DFT results

Crystal  Case  Functional  Remark  ¹⁷O quadrupolar coupling constant C_Q [MHz]
non-crystalline Ga-Zn oxide of metal composition Ga:Zn = 5:1  O atom (bonded to 2 Ga and 1 Zn; 3.69 Å from the defect) at an O vacancy (charge 0; the missing O was bonded to 2 Ga and 1 Zn; nearest metals Ga at 1.6 Å, Ga at 1.8 Å, Zn at 2.5 Å, Ga at 3.0 Å and Ga at 3.3 Å)  LAK on r2SCAN geometries  such values missed their lab check; a learned potential made the glass  5.00